Calculated properties

compound; space group; case; method; result
monoclinic Hg₂Zn₃CdS₅Se; Cm; (001) biaxial strain, ε = +1.2%; Stillinger-Weber (force field); frequency of the lowest Γ-point optical mode (negative values denote imaginary frequencies) 53.67 1/cm
trigonal Cd₆SeTe₅; P3m1; -; PBEsol; "frequency of the lowest Γ-point optical mode (negative values denote imaginary frequencies) 18.42 1/cm; mean phonon thermal conductivity κph at a temperature of 300 K 3.805 W/mK; basal-plane (⊥ c) lattice thermal conductivity at T = 300 K 3.890 W/mK; directionally averaged lattice thermal conductivity at 300 K without isotope scattering 3.855 W/mK"
orthorhombic CdBeSe₂; Pmn2₁; -; r2SCAN; frequency of the lowest Γ-point optical mode (negative values denote imaginary frequencies) 40.13 1/cm
ZrZnAl2; P4/mmm; at 1.5 GPa; SevenNet-0 (machine-learned potential); frequency of the lowest Γ-point optical mode (negative values denote imaginary frequencies) 100.9 1/cm
tetragonal AlHfC₂; P4/mmm; -; HSE06; frequency of the lowest Γ-point optical mode (negative values denote imaginary frequencies) 190.7 1/cm
hexagonal PdY₃Mg₃Si₂; P6̄2m; -; PBEsol; "frequency of the lowest Γ-point optical mode (negative values denote imaginary frequencies) 108.9 1/cm; phonon-induced electrical resistivity parallel to the basal plane at 300 K 75.03 μΩ·cm; ρph(300 K) along c 24.92 μΩ·cm; dimensionless electron–phonon coupling λel-ph 0.272; electron MFP at 300 K 6.689 nm"
tetragonal BaKOH; P4/nmm; -; SevenNet-l3i5 (machine-learned potential); frequency of the lowest Γ-point optical mode (negative values denote imaginary frequencies) -110.7 1/cm
trigonal TaFeCSe₂; P3m1; -; rVV10; frequency of the lowest Γ-point optical mode (negative values denote imaginary frequencies) 97.60 1/cm